Computed values

At the LDA level, a (001)-oriented surface of rutile germanium dioxide (P4₂/mnm) (5.8 Å thin film) shows a surface energy of 1.59 J/m².

According to PBE, vanadium replacing Hf in monoclinic TiHfSi₂ (P2₁/m) (1 in every 8 substituted) has a lattice constant a of 5.119 Å, a lattice constant b of 3.699 Å, a lattice constant c of 6.708 Å, a mean distance from the doped site to its 7 nearest neighbours of 2.631 Å and a change in volume per atom of -1.528 %.